{"compound": "amorphous SiO₂ slab carrying 4.1 F atoms per nm² of surface", "system": "etch step (*O)SiF3 + CH3F(g) → *OCH3 + SiF4(g) (CH3F breaking the last Si-O back bond; once the site has reacted with 2 HF), initial coordination shell of the reacting Si: 3 F at 1.56, 1.57 and 1.57 Å plus 1 O at 1.60 Å, scissile bond 1.60 Å, supercell area 1.45 nm²", "method": "RPBE//r²SCAN+rVV10", "remark": "r2SCAN+rVV10 missed its lab check on barriers; one patch of a glass that a learned potential made; one site of one small amorphous model; the surface is metastable, as it has a lower form", "intrinsic activation barrier (referenced to the adsorbed reactants) [eV]": 3.60, "TS energy relative to isolated reactants [eV]": 3.45, "reverse activation barrier with respect to the adsorbed final state [eV]": 3.18}
{"compound": "otherwise clean adatom-terminated Ge(111)(2×2)", "system": "reaction I* + H* → HI(g) (recombinative desorption) at an adatom and the nearest rest atom (Ge-I and Ge-H), A = 1.66 nm² per surface cell", "method": "RPBE//r²SCAN+rVV10", "remark": "r2SCAN+rVV10 missed its lab check on barriers; no saddle was found", "activation energy Ea [eV]": 1.24}